The reaction Ga* + N2H4(g) → Ga(N2H4)* at a top Ga atom (originally bonded to 5 F) on GaF3(01-12), fivefold site (2.01 nm² cell) was studied in RPBE//r2SCAN+rVV10 (remark: not checked against measurements), where its ligand-uptake reaction energy equals -1.59 eV. The reaction Al* + pyridine(g) → Al(py)* (py = pyridine) at a top Al atom (originally bonded to 5 F) on amorphous AlF3 (a-AlF3) (1.39 nm² cell) was studied in HSE06-D3(BJ)//r2SCAN+rVV10 (remark: not checked against measurements; one site of one small amorphous model), where its ligand-uptake reaction energy equals -1.24 eV. Within r2SCAN+rVV10, the reaction Zr(NMe2)3* + F* + HNMe2(g) → Zr(NMe2)4* + HF(g) at a top Zr atom (originally bonded to 6 F) on (-111) crystal plane of beta-phase ZrF4, as a surface (1.80 nm² cell) (remark: not checked against measurements; a state may be metastable) is found to have a ligand-uptake reaction energy of 1.38 eV. Within RPBE//r2SCAN+rVV10, the reaction Ti* + F* + HNMe2(g) → Ti(NMe2)* + HF(g) at a top Ti atom (originally bonded to 4 O and 2 F) on anatase TiO2(101) fluorinated to 10.3 F per nm² (1.16 nm² cell) (remark: not checked against measurements) is found to have a ligand-uptake reaction energy of 0.81 eV. Within RPBE//r2SCAN+rVV10, the reaction AlCl3* + CO(g) → AlCl3(CO)* at a top Al atom (originally bonded to 3 O) on adsorbate-free amorphous Al2O3 (1.11 nm² cell) (remark: not checked against measurements; a state may be metastable; one patch of a glass that a learned potential made) is found to have a ligand-uptake reaction energy of 0.16 eV. Within r2SCAN+rVV10, the reaction Sn* + F* + SiBr4(g) → SnBr* + SiFBr3(g) at a top Sn atom (originally bonded to 5 O and 1 F) on fluorinated rutile SnO2(110) surface with F coverage of 9.3 nm⁻² (1.29 nm² cell) (remark: not checked against measurements; sensitive to the slab's thickness) is found to have a ligand-uptake reaction energy of -0.92 eV. Within RPBE//r2SCAN+rVV10, the reaction HfBr3* + F* + SiBr4(g) → HfBr4* + SiFBr3(g) at a top Hf atom (originally bonded to 6 F; already out on the surface, 6.3 Å from its lattice site) on surface-fluorinated monoclinic HfO2(-111) (F coverage: 18.3 atoms/nm²) (in a rebuilt form of the surface, 1.31 nm² cell) (remark: not checked against measurements; a state may be metastable; the surface has many rebuilt forms, and lower ones may exist; the surface is metastable, as it has a lower form) is found to have a ligand-uptake reaction energy of 0.22 eV. The reaction ScI* + F* + HI(g) → ScI2* + HF(g) at a top Sc atom (originally bonded to 5 F) on ScF3(100), fivefold site (1.62 nm² cell) was studied in ωB97M-V//r2SCAN+rVV10 (remark: not checked against measurements; a state may be metastable; includes a rearrangement of the surface), where its ligand-uptake reaction energy equals 0.12 eV. The reaction Zr(CH3CN)* + CH3CN(g) → Zr(CH3CN)2* at the added Zr atom (originally bonded to 6 F) on β-ZrF4(100) plus one ZrF4 formula unit (1.54 nm² cell) was studied in HSE06-D3(BJ)//r2SCAN+rVV10 (remark: not checked against measurements), where its ligand-uptake reaction energy equals -1.12 eV.